At the DFT (PBEsol) level, the As_Te defect in SnSTe [I41md] (site fraction 1/8) shows a lattice parameter c of 10.31 Å, an average distance from the impurity site to the 4 nearest atoms of 2.775 Å and an atomic volume change ΔΩ/Ω0 of 0.151 %.